According to HSEsol, an ultrathin sheet of ordered Zr0.5Ti0.5SnS4 (in-plane εxx = εyy = +1.5%) has an ionization potential of 7.30 eV.

At the DFT-PBE level, an ultrathin sheet of Hf2ZrS6 (in-plane εxx = εyy = +1%) shows an ionization potential of 6.40 eV.

According to vdW-DF-cx, an ultrathin sheet of ordered GaSe0.5S0.5 (in-plane εxx = εyy = +2%) (remark: doubtful) has an ionization potential of 5.92 eV.

At the TPSS level, an ultrathin sheet of La2GeBr2 shows an ionization potential of 4.70 eV.

According to DFT-PBEsol, a sheet of CaHI has an ionization potential of 6.50 eV.

According to DFT-r2SCAN, an ultrathin sheet of Sb2SeTe2 has an ionization potential of 5.04 eV.

At the HSE06@PBE level, an ultrathin sheet of GaAsP2 (uniaxial Δa/a0 = +1.5% at fixed transverse dimensions, with a the shortest lattice vector) (remark: doubtful) shows an ionization potential of 6.16 eV.

At the HSE06@PBE level, a sheet of Mo2SeS3 (+2.4% uniaxial strain along a shortest lattice vector) (remark: doubtful) shows an ionization potential of 5.70 eV.

At the DFT-r2SCAN level, an ultrathin sheet of ordered WS1.5Se0.5 (remark: doubtful) shows an ionization potential of 5.49 eV.

According to RPBE, a sheet of HfZrS2Se2 has an ionization potential of 5.74 eV.

At the DFT-PBEsol level, a sheet of WMoS4 (on the lattice of WMoSe4) shows an ionization potential of 5.66 eV.

According to DFT-PBEsol, an ultrathin sheet of ordered GaTe0.5Se0.25S0.25 (+1% uniaxial strain along the shortest lattice vector) (remark: doubtful) has an ionization potential of 5.60 eV.

At the PBE+D3(BJ) level, an ultrathin sheet of GaS shows an ionization potential of 5.92 eV.

At the DFT-PBE level, an ultrathin sheet of GeBi2Te4 shows an ionization potential of 5.12 eV.

According to DFT-PBEsol, a sheet of CdBr2 (-0.75% biaxial strain in its plane) has an ionization potential of 7.13 eV.

According to rSCAN, an ultrathin sheet of CuF2 has an ionization potential of 8.00 eV.

According to optB88-vdW, an ultrathin sheet of GeSb2SeTe3 (in-plane εxx = εyy = +1%) (remark: doubtful) has an ionization potential of 4.87 eV.

At the DFT-PBEsol level, an ultrathin sheet of PbCl2 (in-plane εxx = εyy = +1.5%) shows an ionization potential of 7.20 eV.

At the DFT-r2SCAN level, a sheet of PtSe2 shows an ionization potential of 5.96 eV.

According to DFT (LDA), a sheet of GeSb2Se4 (remark: doubtful) has an ionization potential of 5.01 eV.

According to DFT-PBEsol, an ultrathin sheet of HfSSe (in-plane εxx = εyy = +2.4%) has an ionization potential of 5.92 eV.

At the HSE06@PBE level, an ultrathin sheet of ordered InSe0.5S0.5 (+1.2% uniaxial strain along the shortest lattice vector) (remark: doubtful) shows an ionization potential of 6.61 eV.

According to HSE06@PBE, an ultrathin sheet of GaSe has an ionization potential of 6.31 eV.

At the HSE06@PBE level, an ultrathin sheet of Bi3SbTe6 (+2% uniaxial strain along the shortest lattice vector) shows an ionization potential of 5.56 eV.